Computed values

defect chalcopyrite ZnGa2Se4 [I-4]; RPBE; unit cell dimension a: 5.733 angstrom; c lattice constant: 11.225 angstrom [expt.: a = 5.496, c = 10.99 Å (defect chalcopyrite, 298 K, structure uncertain)]
rutile MnF$_2$; vdW-DF2; unit cell dimension a: 4.971 angstrom; c lattice constant: 3.368 angstrom [expt.: a = 4.875, c = 3.291 Å (rutile)]